compound, space group, theory, G [GPa], Young's modulus E [GPa], observed
ZnCdGe2P4, "I-4, tetragonal", r²SCAN+rVV10, 46, 116, -
rock-salt ZrC, -, r2SCAN, 172, 413, "shear modulus 172 GPa (single crystal, 298 K, carbon-deficient, C/Zr 0.94-0.89), Young's modulus 382 GPa (cubic, 293 K)"
Fe7Co4Ga, P4/mmm, r2SCAN, 101, 258, -
Lu2Co3Al, R-3m, r2SCAN, 47, 123, -
GdCa3Te4, "R-3m, rhombohedral", r2SCAN, 28, 69, -
GaVCo2, "Fm-3m, cubic", r2SCAN, 108, 276, -
Ga2Fe6C, "P4/mmm, tetragonal", r2SCAN, 64, 170, -
LiSb4Se7, P-3m1, r²SCAN+rVV10, 19, 49, -